crystal	space group	case	theory	V/N [Å^3/atom]
SrAgO2	Cmmm	-	DFT-PBEsol	15.0
WC-type ZrSe	P-6m2	-	rMS-RPBEl	20.0
InGa2BAs4	R3m	-2.4% isotropic strain within the (0001) plane	HISS	20.7
BaSr3Cl4F4	I4mm	-	SevenNet-0 (machine-learned potential)	23.5